Computed values

At the vdW-DF2 level, a (100)-oriented surface of umangite (Cu3Se2) (9.4 Å film) shows a work function φ of 5.62 eV.